oxygen vacancy with 2 incorporated fluorine atoms near the interface of amorphous Al2O3 on amorphous InGaZnO4, distance from interface 1 into the amorphous Al2O3: 0.6 Å by HISS (remark: one site in one model; a lower structure may be missing; includes a wider rearrangement of the stack; not checked against measurements) -> reaction energy of passivation with F2 as the atomic reservoir, EF at midgap of amorphous InGaZnO4 (negative if exothermic) -4.66 eV, passivation energy, 2 HF in and H2 out, exothermic < 0, Fermi level at amorphous InGaZnO4 mid-gap 1.42 eV
defect complex of an oxygen vacancy and an added fluorine atom near the a-SiO2/a-InGaZnO4 heterointerface (model 2), distance from interface 2 into the amorphous SiO2: 1.8 Å by r2SCAN meta-GGA (remark: one site in one model; not checked against measurements) -> reaction energy of passivation with F2 as the atomic reservoir, EF at midgap of amorphous InGaZnO4 (negative if exothermic) -4.42 eV, ΔE_pass for HF → passivated defect + 1/2 H2, EF at midgap of a-InGaZnO4 (negative = exothermic) -1.60 eV